Calculated properties

Ca5Al4 (C2/m), Sn_Al defect (next to 1 Al), 1 in 16 by PET-MAD-S 1.6 (machine-learned potential) -> ΔE_sub -1.45 eV
Ba2PdO2F2 (I4/mmm), Rb_Ba defect, 1 in 10 by PBEsol -> ΔE_sub 3.54 eV
Mg4La2AuAg (Amm2) by r2SCAN -> near-Fermi-level density of states (DOS, window half-width ≈ 0.4 eV) 0.594 states/eV per atom
IrAsTe (P213), Sb_As defect, 1 in 8 by r2SCAN -> unit-cell parameter a 6.237 Å, average distance from the impurity site to the 4 nearest atoms 2.633 Å, per-atom volume change ΔV/V0 1.613 %
MgZn5O6 (C2/m), Mg_Zn (q = 0) defect (site 3 of 3), 36-atom cell, from the pure elements by r2SCAN -> ΔEf -2.90 eV
LaZnAl (Imm2), V_La (q = 0) defect (site 2 of 2), 24-atom cell by HSE12 (remark: doubtful: the average over energy may be far from the value at the Fermi level itself, and can even change the other way) -> near-Fermi-level density of states (DOS, window half-width ≈ 0.4 eV) 0.376 states/eV per atom
V6Ge2P (P31m), O_i (q = 0) defect, 27-atom cell, from the pure elements by PBEsol -> ΔEf -2.17 eV
Cu2GaAl3 (P-4m2), Au substituting for Cu, 1 in 8 by r2SCAN+rVV10+SOC -> near-Fermi-level density of states (DOS, window half-width ≈ 0.4 eV) 0.266 states/eV per atom
TiZn3 (P63/mmc), (0001) surface, 4.3 Å film by PET-OMAD-S (machine-learned potential) -> surface energy σ 1.48 J/m²
Mn5Ga6 (Immm), (010) surface, 9.2 Å film by BEEF-vdW -> work function 4.30 eV
Hf2Zr5C7 (R-3m), V_Zr (q = 0) defect (site 1 of 3), 42-atom cell by r2SCAN -> near-Fermi-level density of states (DOS, window half-width ≈ 0.4 eV) 0.264 states/eV per atom
SrCa2Cu2 (P4/mbm), Y_Sr defect, 1 in 6 by PBEsol -> ΔE_sub -0.18 eV
USbSe (P4/nmm), (100) surface, 10.2 Å film by PBEsol -> net magnetic moment μ 0.85 μ_B/atom
MoSeTe (Imm2), nanosheet, 2 layers by TASK -> calculated direct gap Eg,dir 1.326 eV
Y2RhSi2 (C2/m), Ag_Rh defect, 1 in 6 by HSE06 -> ΔE_sub 2.17 eV
Na3TaS4 (I-42m), (100) surface, 12.3 Å film by HSE06 -> electron affinity χ 3.01 eV
Co5Se8 (I-4m2), Se_Co (q = 0) defect (4-fold site), 26-atom cell by PBEsol -> near-Fermi-level density of states (DOS, window half-width ≈ 0.4 eV) 0.642 states/eV per atom
vacancy-ordered double perovskite K2TiCl6 (Fm-3m), (111) surface, 16.9 Å film by PBEsol -> surface energy σ 0.06 J/m²
CN (Pnnm), As_C defect, 1 in 16 by HSE06 (remark: doubtful) -> calculated maximum gap around the Fermi energy 1.698 eV
A15 Nb3Si, Ca_Nb defect, 1 in 24 by r2SCAN -> unit-cell parameter a 5.129 Å, average distance from the impurity site to the 14 nearest atoms 3.070 Å, per-atom volume change ΔV/V0 1.836 %
MnSbS2Cl (Pnma), Se_S defect (5-fold site), 1 in 16 by revPBE0 (remark: not the ground state) -> calculated maximum gap around the Fermi energy 2.847 eV, calculated E_LUMO − E_HOMO 2.847 eV, total magnetic moment per cell 40 Bohr magnetons, largest single-site spin moment (m_max) 4.595 Bohr magnetons
Hf3Co7Ni2 (C2/m), Zn_Ni defect, 1 in 6 by r2SCAN -> near-Fermi-level density of states (DOS, window half-width ≈ 0.4 eV) 0.815 states/eV per atom, spin polarization P close to the Fermi level -39.24 %, total magnetic moment per cell 25.8 Bohr magnetons, largest single-site spin moment (m_max) 1.579 Bohr magnetons
AgInSbS4 (Imma) by r2SCAN+D3(BJ) -> calculated bandgap energy 0.00 eV
FeIrGa (P-62m), (10-10) surface, 16.4 Å film by PBEsol+DMFT -> largest persistent d-electron local moment in the paramagnet 2.441 Bohr magnetons, instantaneous d-shell moment (maximum over sites) 2.729 Bohr magnetons